Calculated properties

At the HISS+SOC level, PbSn₂Te₃(010) surface (space group #71) (film thickness 9.5 Å) shows an electron affinity of 4.21 eV.
At the HSE03 level, BeZnTe₂(010) surface (space group #26) (film thickness 21.4 Å) shows an electron affinity of 3.03 eV.
At the HSE12s level, the (11-20) surface of CsYSnCl6 (space group P312) (7.2 Å film) shows an electron affinity of 2.43 eV.
At the DFT (LDA) level, a two-dimensional crystal of Cu₂ZrS₃ (space group #11) (1 monolayer) shows an electron affinity of 4.90 eV.
According to HSE12, a neutral Sc vacancy in a sheet of ScSeCl (36-atom cell) (remark: doubtful) has an electron affinity of 6.19 eV.
At the DFT-PBEsol level, 4H-germanium(101̄1) surface (space group #194) (10.9 Å slab, dangling bonds saturated with H) shows an electron affinity of 3.72 eV.
According to N12, the (001) surface plane of indium tantalate (InTaO₄) (space group #12) (film thickness 13.2 Å) has an electron affinity of 5.73 eV.
At the HISS level, the (10-11) surface of KSnF3 (space group R-3) (10.7 Å film) shows an electron affinity of 1.04 eV.